Computed values

Q: What does rev-vdW-DF2 give for W₂MoTaSe₈ (No. 25)?
A: The volume per atom is 20.9 A^3/atom.

Task: estimate the r2SCAN+rVV10 result for Hf substituting for La in Ba2LaTaO6 (R-3) (1 in 4) (remark: doubtful: it includes the strain energy of another functional's geometry).
Answer: substitution energy E_sub 0.81 eV

Task: estimate the PBEsol result for the (110) surface of Ta4Al5 (I4/mmm) (12.5 Å film).
Answer: theoretical electronic band gap 0.00 eV

Q: What does HISS give for Nb₃Te₄ (No. 176)?
A: The DOS near EF (about ±0.4 eV) is 0.224 states/eV per atom.

Task: estimate the r2SCAN result for Zn on the Ga site (ZnGa) (next to 1 As and 3 P) in Al₂GaPAs₂ (No. 156) (1 of 8 replaced).
Answer: cell parameter a 3.962 Å, cell parameter along the c axis 19.43 Å, average bond length at the dopant site (4 nearest neighbors) 2.409 Å and volume change per atom -0.063 %

Task: estimate the vdW-DF-cx result for the (11-20) surface of La4N2O (R-3m) (3.6 Å film).
Answer: DOS near EF (about ±0.2 eV) 1.108 states/eV per atom

Q: What does r2SCAN+D3(BJ) give for PdVTe₄ (No. 8)?
A: The volume per atom is 25.4 A^3/atom.

Task: estimate the HSE06 result for Sr5Pt2Sn (I4/mcm).
Answer: ΔHf -0.74 eV atom⁻¹

Task: estimate the r2SCAN result for Ga₇InP₆As₂ (No. 8).
Answer: cell parameter a 25.80 Å, unit-cell edge length b 3.932 Å and cell parameter along the c axis 6.814 Å

Q: What does PBEsol give for Pb₃Ba(0001) surface (No. 166) (5.7 Å thin film)?
A: The DOS near EF (about ±0.2 eV) is 0.464 states/eV per atom.

Task: estimate the r2SCAN+D3(BJ)+SOC result for the (11-20) surface of TiTa2WN4 (P3m1) (7.2 Å film) (remark: doubtful: it includes the strain energy of another functional's geometry).
Answer: specific surface energy 3.51 J m⁻²

Task: estimate the HSE06 result for the (11-20) surface of Sr2AsI (R-3m) (9.1 Å film).
Answer: electron affinity (EA) 2.18 eV

Task: estimate the HSE06 result for a neutral Hg interstitial in Hg2SSe (I-42d) (32-atom cell, from the pure elements) (remark: doubtful: it includes the strain energy of another functional's geometry).
Answer: E_f 2.03 eV

Task: estimate the PBEsol result for LiSbS(010) surface (No. 11) (15.2 Å thin film).
Answer: vacuum work function 4.28 eV

Q: What does r2SCAN+D3(BJ) give for ZnLaPO(101) surface (No. 129) (7.3 Å thin film) (remark: doubtful: it includes the strain energy of another functional's geometry)?
A: The specific surface energy is 1.08 J m⁻².

Q: What does r2SCAN+SOC give for a neutral Zn self-interstitial (Znᵢ) in ZnAu₃Y₄ (No. 25) (32-atom supercell, referenced to the pure elements) (remark: doubtful: it includes the strain energy of another functional's geometry)?
A: The E_f is 0.67 eV.